Calculated properties

crystal & system & theory & remark & result \\
\hline
Gd,F-codoped t-HfO$_2$ (P42/nmc) with 3.12% Gd on the cation sublattice and 1.56% F on the anion sublattice & stress-free, one quasi-random Hf31GdO63F cell & LDA & the same calculation in r2SCAN+rVV10 missed its lab check; the cell is held, and may deform if free; functionals disagree widely & mean static dielectric constant at fixed strain 61.5; smallest principal static relative permittivity, strain-clamped 18.6; intermediate principal clamped static permittivity ε^S 74.3; greatest principal value of the static relative permittivity tensor at zero strain change 91.5 \\
anatase-type TiO$_2$ with Ti-site co-doping by 1 Zn and 2 Ta per 8 formula units & lowest arrangement found, stress-free, space group Cm, the ideal anatase cell's axes a ≤ b, single domain at 0 K and fixed strain & PBEsol & the same calculation in r2SCAN+rVV10 missed its lab check; the cell is polar, so this may be a frozen ferroelectric's response & average static dielectric constant 67.6; ε$_s$ along a 103; static permittivity ε$_b$ 76.3; static permittivity parallel to the c axis 23.5 \\
ZrO$_2$:(Zn,W) in the polar Pca2₁ phase, on 3.12% and 3.12% of cation sites respectively & stress-free, one quasi-random Zr30ZnWO64 cell & LDA & - & mean static dielectric constant at fixed strain 25.5; static relative permittivity ε$_r$ along the long axis a at constant strain 22.0; low-frequency dielectric constant along [010], clamped cell 27.8; ε$_{cc}$(0) at fixed strain, c being the polar axis 26.7 \\
m-phase HfO$_2$ (P21/c) containing indium at 12.5% and niobium at 12.5% of all cations & stress-free, one quasi-random Hf24In4Nb4O64 cell & r2SCAN & - & mean static dielectric constant at fixed strain 19.4; smallest principal static relative permittivity, strain-clamped 15.6; intermediate principal clamped static permittivity ε^S 20.5; greatest principal value of the static relative permittivity tensor at zero strain change 22.1 \\
perovskite CaTiO3 with 1 N for O and 1 F for O in 8 formula units & lowest arrangement found, stress-free, space group P1, pseudocubic axes a ≤ b ≤ c, single domain at 0 K and fixed strain & PBEsol & the same calculation in r2SCAN+rVV10 missed its lab check; functionals disagree on how polar it is; the cell is polar, so this may be a frozen ferroelectric's response; r2SCAN+rVV10 overestimates undoped CaTiO3's permittivity & average static dielectric constant 134; ε$_s$ along a 122; static permittivity ε$_b$ 176; static permittivity parallel to the c axis 104 \\
tetragonal (P42/nmc) HfO2 with Er on 12.5% of the cation sites and compensating vacancies on 3.12% of the O sites & stress-free, one quasi-random Hf28Er4O62 cell & PBEsol & the same calculation in r2SCAN+rVV10 missed its lab check; the tetragonal cell is distorted, and is tetragonal only on average & mean static dielectric constant at fixed strain 29.9; smallest principal static relative permittivity, strain-clamped 28.1; intermediate principal clamped static permittivity ε^S 30.1; greatest principal value of the static relative permittivity tensor at zero strain change 31.6 \\
tetragonal (P42/nmc) HfO2 with Sc on 12.5% of the cation sites and compensating vacancies on 3.12% of the O sites & stress-free, one quasi-random Hf28Sc4O62 cell & LDA & the same calculation in r2SCAN+rVV10 missed its lab check; the tetragonal cell is distorted, and is tetragonal only on average & mean static dielectric constant at fixed strain 31.5; smallest principal static relative permittivity, strain-clamped 21.6; intermediate principal clamped static permittivity ε^S 34.3; greatest principal value of the static relative permittivity tensor at zero strain change 38.7 \\
polar orthorhombic (Pca21) ZrO2 with S on 6.25% of the anion sites & stress-free, Zr32O60S4 cell & LDA & - & mean static dielectric constant at fixed strain 28.0; static relative permittivity ε$_r$ along the long axis a at constant strain 23.3; low-frequency dielectric constant along [010], clamped cell 27.9; ε$_{cc}$(0) at fixed strain, c being the polar axis 32.9 \\
rutile TiO2 & (111) film clamped to the lattice of MoO2, space group C2/c, the ideal rutile cell's axes a ≤ b, single domain at 0 K and fixed strain & PBEsol & the same calculation in r2SCAN+rVV10 missed its lab check; undoped rutile TiO2 comes out much too soft & average static dielectric constant 112; through-thickness static relative permittivity 125; ε$_s$ along a 81.4; static permittivity ε$_b$ 81.4; static permittivity parallel to the c axis 172 \\
polar orthorhombic (Pca21) ZrO$_2$ with Ni on 9.38% of the cation sites and compensating vacancies on 4.69% of the O sites & stress-free, one quasi-random Zr29Ni3O61 cell & PBEsol & - & mean static dielectric constant at fixed strain 30.5; static relative permittivity ε$_r$ along the long axis a at constant strain 23.4; low-frequency dielectric constant along [010], clamped cell 27.6; ε$_{cc}$(0) at fixed strain, c being the polar axis 40.7 \\
polar orthorhombic (Pca21) Hf$_{0.5}$Zr$_{0.5}$O$_2$ with Ba on 6.25% of the cation sites and compensating vacancies on 3.12% of the O sites & (111) film at -2% biaxial strain, one quasi-random Hf15Zr15Ba2O62 cell & r2SCAN & not checked against measurements & mean static dielectric constant at fixed strain 24.2; film k value (static, out-of-plane, fixed strain) 27.0; mean electronic dielectric constant 4.81; static relative permittivity ε$_r$ along the long axis a at constant strain 20.8; low-frequency dielectric constant along [010], clamped cell 23.0; ε$_{cc}$(0) at fixed strain, c being the polar axis 28.8 \\
t-ZrO$_2$ (space group P42/nmc) co-doped with 3.12% Y and 3.12% Ga on cation sites plus 1.56% compensating V_O per O site & stress-free, one quasi-random Zr30YGaO63 cell & HSE06 & the same calculation in r2SCAN+rVV10 missed its lab check & mean static dielectric constant at fixed strain 43.9; smallest principal static relative permittivity, strain-clamped 19.8; intermediate principal clamped static permittivity ε^S 53.5; greatest principal value of the static relative permittivity tensor at zero strain change 58.3 \\
polar orthorhombic (Pca21) Hf0.5Zr0.5O2 with Sc on 3.12% of the cation sites and P on 3.12% of the cation sites & stress-free, one quasi-random Hf15Zr15ScPO64 cell & HSE06 & - & mean static dielectric constant at fixed strain 23.3; static relative permittivity ε$_r$ along the long axis a at constant strain 19.8; low-frequency dielectric constant along [010], clamped cell 24.2; ε$_{cc}$(0) at fixed strain, c being the polar axis 25.8 \\
perovskite cell of 8 CaTiO$_3$ units with co-substitution of 1 Ti by Ga and 1 O by F & lowest arrangement found, stress-free, space group P1, pseudocubic axes a ≤ b ≤ c, single domain at 0 K and fixed strain & PBEsol & the same calculation in r2SCAN+rVV10 missed its lab check; functionals disagree on how polar it is; the cell is polar, so this may be a frozen ferroelectric's response; r2SCAN+rVV10 overestimates undoped CaTiO3's permittivity & average static dielectric constant 142; ε$_s$ along a 122; static permittivity ε$_b$ 166; static permittivity parallel to the c axis 138 \\
perovskite-phase SrTiO$_3$ with Ba occupying 4 of the Sr sites in 8 formula units & one quasi-random cell, (001) film at -2% biaxial strain, space group P42mc, pseudocubic axes a ≤ b, single domain at 0 K and fixed strain & PBEsol & the same calculation in r2SCAN+rVV10 missed its lab check; for one orientation of the dopants; the cell is polar, so this may be a frozen ferroelectric's response; omits the quantum motion that keeps real SrTiO3 non-polar & average static dielectric constant 83.9; through-thickness static relative permittivity 30.0; ε$_s$ along a 111; static permittivity ε$_b$ 111; static permittivity parallel to the c axis 30.0 \\
polar orthorhombic (Pca21) ZrO$_2$ with Mg on 3.12% of the cation sites and compensating vacancies on 1.56% of the O sites & stress-free, one quasi-random Zr31MgO63 cell & r2SCAN+rVV10 & - & mean static dielectric constant at fixed strain 24.9; static relative permittivity ε$_r$ along the long axis a at constant strain 21.1; low-frequency dielectric constant along [010], clamped cell 26.2; ε$_{cc}$(0) at fixed strain, c being the polar axis 27.5 \\
t-ZrO$_2$ (space group P42/nmc) co-doped with 3.12% La and 3.12% Gd on cation sites plus 1.56% compensating V_O per O site & stress-free, one quasi-random Zr30LaGdO63 cell & LDA & the same calculation in r2SCAN+rVV10 missed its lab check & mean static dielectric constant at fixed strain 38.9; smallest principal static relative permittivity, strain-clamped 23.0; intermediate principal clamped static permittivity ε^S 44.6; greatest principal value of the static relative permittivity tensor at zero strain change 49.2 \\
HfO$_2$ in the tetragonal P42/nmc structure with Co replacing 3.12% of the cations, charge-balanced by vacancies on 1.56% of the O sites & stress-free, one quasi-random Hf31CoO63 cell & LDA & the same calculation in r2SCAN+rVV10 missed its lab check; the cell is held, and may deform if free; linear only in small fields; functionals disagree widely & mean static dielectric constant at fixed strain 57.2; smallest principal static relative permittivity, strain-clamped 19.1; intermediate principal clamped static permittivity ε^S 75.8; greatest principal value of the static relative permittivity tensor at zero strain change 76.5 \\
rutile-structured TiO$_2$ with Al-for-Ti and F-for-O substitutions (1 and 1, respectively, per 16-f.u. supercell) & lowest arrangement found, stress-free, space group Cm, the ideal rutile cell's axes a ≤ b, single domain at 0 K and fixed strain & LDA & the same calculation in r2SCAN+rVV10 missed its lab check; the cell is polar, so this may be a frozen ferroelectric's response; undoped rutile TiO2 comes out much too soft & average static dielectric constant 159; ε$_s$ along a 116; static permittivity ε$_b$ 116; static permittivity parallel to the c axis 245 \\
Sr-doped monoclinic Hf$_{0.5}$Zr$_{0.5}$O$_2$ (P21/c) with Sr on 6.25% of cation sites and charge-compensating vacancies on 3.12% of O sites & clamped to the polar phase's (001) plane at 0% biaxial strain, in its own lowest orientation, one quasi-random Hf15Zr15Sr2O62 cell & PBEsol & not checked against measurements & mean static dielectric constant at fixed strain 19.5; strain-clamped static relative permittivity normal to the film, longest cell axis out of plane and unique twofold axis in plane 16.6; mean electronic dielectric constant 5.03; smallest principal static relative permittivity, strain-clamped 16.3; intermediate principal clamped static permittivity ε^S 21.0; greatest principal value of the static relative permittivity tensor at zero strain change 21.1 \\
a (001) superlattice of perovskite SrTiO3 and LaAlO3 & 1 and 1 cation planes in turn, stress-free, space group P4bm, pseudocubic axes a ≤ b, single domain at 0 K and fixed strain & LDA & the same calculation in r2SCAN+rVV10 missed its lab check; omits the quantum motion that keeps real SrTiO3 non-polar & average static dielectric constant 49.3; ε$_⊥$(ω = 0) normal to the layers 26.0; ε$_s$ along a 61.0; static permittivity ε$_b$ 61.0; static permittivity parallel to the c axis 26.0 \\
perovskite CaTiO$_3$ with 1 Al and 1 Nb both substituting for Ti per 8 formula units & lowest arrangement found, stress-free, space group P-1, pseudocubic axes a ≤ b ≤ c, single domain at 0 K and fixed strain & LDA & the same calculation in r2SCAN+rVV10 missed its lab check; functionals disagree over twofold along one direction; r2SCAN+rVV10 overestimates undoped CaTiO3's permittivity & average static dielectric constant 119; ε$_s$ along a 111; static permittivity ε$_b$ 122; static permittivity parallel to the c axis 125 \\
Hf$_{0.5}$Zr$_{0.5}$O$_2$ in the tetragonal P42/nmc structure with Ca replacing 3.12% of the cations, charge-balanced by vacancies on 1.56% of the O sites & stress-free, one quasi-random Zr16Hf15CaO63 cell & r2SCAN & the same calculation in r2SCAN+rVV10 missed its lab check & mean static dielectric constant at fixed strain 63.1; smallest principal static relative permittivity, strain-clamped 19.7; intermediate principal clamped static permittivity ε^S 76.2; greatest principal value of the static relative permittivity tensor at zero strain change 93.5 \\
polar orthorhombic (Pca21) HfO2 with Ti on 6.25% of the cation sites & (111) film at -2% biaxial strain, one quasi-random Hf30Ti2O64 cell & r2SCAN & not checked against measurements & mean static dielectric constant at fixed strain 22.0; film k value (static, out-of-plane, fixed strain) 23.8; mean electronic dielectric constant 4.86; static relative permittivity ε$_r$ along the long axis a at constant strain 19.7; low-frequency dielectric constant along [010], clamped cell 23.9; ε$_{cc}$(0) at fixed strain, c being the polar axis 22.6 \\